Computed values

α-lead fluoride(001) surface, 11.5-Å-thick slab by PBEsol → ionization energy 6.33 eV